Simulation summary

## Co₆NiCu₃ (space group #156), Pd substitutional on Cu (site 1 of 3), doped with 16.7% palladium
LDA results
DOS within ~0.4 eV of EF: 1.095 states/eV per atom
spin polarization around the Fermi energy: -50.17 %
total magnetic moment per cell: 19.59 Bohr magnetons
maximum site-projected spin moment: 1.649 Bohr magnetons

## ordered Ta₀.₂Nb₀.₈ (space group #87)
SG4 results
DOS within ~0.4 eV of EF: 1.413 states/eV per atom

## anti-CdI2-type dititanium monoxide, Au substitutional on Ti, doped with 25% gold
HSE06 results
DOS within ~0.4 eV of EF: 0.421 states/eV per atom

## ZrAuAl₂ (space group #123), neutral Al monovacancy, 32-atom simulation cell
rVV10 results
DOS within ~0.4 eV of EF: 0.458 states/eV per atom